Calculated properties

Compound; Symmetry; Case; Functional; Defect formation energy [eV]
AuFeSc2; No. 123; neutral V_Sc center, vs. pure elements, 32 atoms/cell; DFT (PBEsol); 3.2